DFT results

crystal & space group & case & experimental value & method & calculated band gap [eV] \\
\hline
Cd$_2$OS (110) & I$\bar{4}$2d, tetragonal & 7.7 Å film & - & MS2 & 1.22 \\
orthorhombic BaSiO$_3$ (001) & - & 12.4 Å film & - & DFT-PBEsol & 3.98 \\
Ni$_2$ZrGe$_2$ (100) & I4/mmm, tetragonal & 5.7 Å film & - & hybrid DFT (HSE06) & 0.00 \\
MgY$_2$CrB & P4/mmm, tetragonal & - & - & SCAN+rVV10 & 0.00 \\
ZrS & I4$_1$md, tetragonal & - & ZrS (NaCl type, Fm-3m): band gap = 0 eV (a metal, no gap) & hybrid DFT (HSE06) & 0.36 \\
ordered RbCl$_{0.8}$I$_{0.2}$ (100) & C2/m, monoclinic & 13.6 Å film & - & HSE12s & 4.05 \\
Zn$_2$InSb$_2$ (11$\bar{2}$0) & P$\bar{3}$m1, trigonal & 4.3 Å film & - & DFT (r2SCAN) & 0.00 \\
TaPt2 & Cmcm & (001) surface, 9.5 Å film & - & hybrid DFT (HSE06) & 0.00 \\